Calculated properties

[DFT-r2SCAN] Sr2Si5N8 in Pmn21: mean vibrational wavenumber of the Sr sublattice = 126 cm^-1, mean vibrational wavenumber of the Si sublattice = 537 cm^-1, mean vibrational wavenumber of the N sublattice = 619 cm^-1
[r2SCAN+rVV10] KInBr4 in Pnna, No. 52: mean vibrational wavenumber of the K sublattice = 101 cm^-1, mean vibrational wavenumber of the In sublattice = 133 cm^-1, mean vibrational wavenumber of the Br sublattice = 94 cm^-1